Simulation summary

Crystal & Case & Method & Remark & Result \\
\hline
non-crystalline Ga2O3 & Ga atom (bonded to 4 O; 2.76 Å from the defect) at interstitial H (charge -1; as H on metal; nearest metals Ga at 1.6 Å, Ga at 1.8 Å, Ga at 2.8 Å, Ga at 2.9 Å and Ga at 3.0 Å) & HSE06 on r2SCAN geometries & such values missed their lab check; a learned potential made the glass; usually not the lowest form at this charge & ⁷¹Ga quadrupole coupling constant (C_Q) -25.0 MHz \\
clean (0001) face of beta-Si3N4 & etch step NF3(g) → 3 F (each on 1 Si) + N (on 1 N), with the surface's Si-N parted, and Si-N and Si-N formed (NF3 breaking its N-F bond), 1.50 nm² cell & RPBE//r2SCAN+rVV10 & not checked against measurements; the surface is metastable, as it has a lower form & adsorption energy ΔE_ads of the unreacted species (more negative = more strongly bound) 0.13 eV; ΔE_rxn from isolated reactants to product -11.79 eV \\
a free-standing (001) film of 6 cation layers cut from polar orthorhombic (Pca21) Hf0.5Zr0.5O2 & polar axis c, Hf and Zr in alternate planes, with 1 × (O replaced by N on the positive face and H⁺ added on the negative face) per 26 Å² cell & PBEsol on r2SCAN+rVV10 geometries & not checked against measurements; rough, as the bare film leaves this phase & surface charge-pair formation energy E_f with respect to the clean film (per pair, NH3 in, H2O out, favorable if negative) 2.640 eV \\
the gas-phase oxidative addition CoCl2 + SiH2Cl2 → CoH(SiHCl2)Cl2 & - & PW6B95-D3(BJ)//ωB97X-D3(BJ) & the same calculation in ωB97M-V missed its lab check on transition metals' reaction enthalpies; a species has a lower, rearranged form & 298 K reaction enthalpy 217.1 kJ mol⁻¹ \\
bixbyite scandium oxide & H–H complex (H_{i}–H_{i}), charge 0, C1 symmetry & HSE06 at r2SCAN's lattice & the structure may be metastable in r2SCAN & d(H–H) at the defect 0.743 Å \\
V on Ni's site in amorphous Ni50Zr50 & mean over sites & RPBE on r2SCAN geometries & the same calculation in r2SCAN missed its lab check; a learned potential made the glass; only 1 site gave a value; sites were chosen for an easy hop of the host's atom & activation energy of the vacancy hop relative to that of Ni itself (difference in barriers minus vacancy binding) 0.06 eV \\
reaction RuCp2* → Ru(Cp)* + (Cp)* on Al-terminated RuAl(100) precovered with 3.1 CH3CH(CH2)CH3 per nm² & 1.61 nm² cell & harmonic transition-state theory on r2SCAN+rVV10//rev-vdW-DF2 & the same calculation in rev-vdW-DF2 missed its lab check on clean surfaces' barriers; DFT didn't follow the whole path; may be too fast, as any rise to the separated fragments isn't counted & log10 k_fwd (s⁻¹) at 200 °C -16.6; log10 k_fwd (s⁻¹) at 300 °C -11.5; log10 k_fwd (s⁻¹) at 400 °C -7.8; log10 of the reactive sticking coefficient at 300 °C, neglecting site blocking by the layer -22.5 \\
4H-SiC (P63mc) with Tl on 2.78% of the C sites (1.3×10²¹ cm⁻³) & periodic array of neutral dopants, site beside 4 Si (hexagonal), at the undoped r2SCAN lattice, site symmetry 3m, no spin-orbit coupling & LAK on r2SCAN geometries & not checked against measurements; another form is close in energy, and other methods may prefer it & computed mean energy of the second-lowest majority-spin impurity band in the gap above the valence band edge 1.54 eV; computed second-lowest majority-spin in-gap impurity band bottom above the VBM 1.36 eV; computed top of the second-lowest majority-spin impurity band in the gap above the valence band edge 2.20 eV; filling of the second-lowest majority-spin impurity band in the gap 99 %; share on Tl of the second-lowest majority-spin impurity band in the gap 31 %; projected weight on the thallium dopant's neighbours of the second-lowest majority-spin impurity band in the band gap 26 % \\
isolated Y adatom on the clean (010) surface of NiSi (space group Pnma, shortest axis b) & - & r2SCAN+rVV10 & this method missed its lab check on metal adatoms; the thin slab distorts; the surface is metastable, as it has a lower form; one such structure, met by chance & free-atom-referenced adsorption energy once the atom has entered or restructured the surface -6.385 eV \\
low quartz (silica) & Hf–Na complex (Hf_{Si}–Na_{i}), in its lowest form at each charge & HSE06 & not checked against measurements & minimum eigenvalue of the elastic dipole tensor P(q = +1), electron chemical potential at the VBM (positive for a defect that expands the host) 1.9 eV; P2 (principal elastic dipole components ordered P1 ≤ P2 ≤ P3, positive = expansive), q = +1, EF = E_VBM 6.4 eV; maximum principal elastic dipole, charge +1, EF − E_VBM = 0 (positive for expansion) 14.5 eV \\
initial TS of Ga–As bond oxidation in Ga(OH)2(H2O)–AsH2 (GaAs cluster model) by HO2⁻ in aqueous solution & 3 further explicit waters, etchant at 1 mol/L, multistep oxidation; at this point: As-O forms and O-O breaks & B3LYP-D4/C-PCM & - & d(Ga–As) for the bond to the leaving group 2.451 Å; imaginary frequency magnitude 541 cm-1 \\
dissociation of Mo(NH3)(CO)5* into Mo(CO)5* and NH3* on Mo/N-terminated β-Mo2N(001) & - & RPBE//rev-vdW-DF2 & only an estimate, as no saddle converged; further bonds break past the saddle & activation energy (Ea) relative to the adsorbed reactant state 0.77 eV \\